First-principles data

When gaseous SiH3(OCH2CF3) (name: (2,2,2-trifluoroethoxy)silane) is calculated with r2SCAN-D4//ωB97X-D3(BJ) (remark: not checked against measurements; the ion is at best metastable), the EA_ad is -0.44 eV and the E(neutral) − E(anion) at the anion's equilibrium geometry is 1.31 eV.

When gaseous ZrCp(NMe2) (name: (cyclopentadienyl)(dimethylamido)zirconium) is calculated with ωB97M-V//ωB97X-D3(BJ) (remark: not checked against measurements; a ground state's spin is unsure), the EA_ad is 0.22 eV and the E(neutral) − E(anion) at the anion's equilibrium geometry is 0.23 eV.

When gaseous MoPhCl4 (name: tetrachloro(phenyl)molybdenum) is calculated with ωB97M-V//ωB97X-D3(BJ) (remark: not checked against measurements), the EA_ad is 3.93 eV.

We ran PBE0-D3(BJ)//ωB97X-D3(BJ) on gaseous SiMe2Et (name: ethyldimethylsilicon) (remark: this method's mean absolute error is over its lab check's limit) and found that its EA_ad is 0.77 eV.